Simulation summary

DFT-LDA predicts that a periodic (111) heterostructure of alternating SrZrO3 and BaZrO3 perovskite layers (1/1 cation-layer stacking, stress-free) (remark: not checked against measurements) has an energy relative to 0.5 perovskite SrZrO3 + 0.5 perovskite BaZrO3 of 55.5 meV per formula unit.